Simulation summary

crystal  system  method  remark  smallest principal value of the zero-frequency dielectric tensor  principal static dielectric constant ε_2 (ε_1 ≤ ε_2 ≤ ε_3)  highest principal value of the static permittivity tensor
TiO2 in the rutile structure with Ti partially replaced by Lu and Ta (1 and 1, respectively, in 16 formula units)  lowest-energy configuration found, relaxed at zero stress, space group Cm, ideal rutile axes a ≤ b, single domain, clamped, 0 K  LDA  the same calculation in r2SCAN+rVV10 missed its lab check; the rutile cell can't hold a distortion that may lower it; functionals disagree on how polar it is; the cell is polar, so this may be a frozen ferroelectric's response; undoped rutile TiO2 comes out much too soft  214  328  1180
SrTiO3 perovskite (2 Er_Ti + 1 O vacancy per 8 f.u.)  stress-free P1 cell, most stable ordering found, pseudocubic frame with a ≤ b ≤ c, single-domain state at 0 K, strain held fixed  PBEsol  the same calculation in r2SCAN+rVV10 missed its lab check; the cell is polar, so this may be a frozen ferroelectric's response; omits the quantum motion that keeps real SrTiO3 non-polar  26.8  32.8  39.3
Sr4Zr3O10 in the Ruddlesden-Popper structure  film orientation: (001), biaxial strain: +2%, SG: P21/c, axes: ideal RP cell, a ≤ b, T: 0 K, single domain, constant strain  r²SCAN+rVV10 with PBEsol's Born charges and ε∞  not checked against measurements; the Ruddlesden-Popper cell can't hold tilts that may lower it  19.5  34.1  60.3
8-formula-unit PbTiO3 perovskite supercell with 4 Zr substituted for Ti  single SQS cell, no applied stress, space group Cc, pseudocubic a ≤ b ≤ c, one domain, 0 K, clamped lattice  r²SCAN+rVV10 with PBEsol's Born charges and ε∞  this method missed its lab check; a very soft mode makes the permittivity uncertain along one axis; the cell is polar, so this may be a frozen ferroelectric's response  36.8  111  215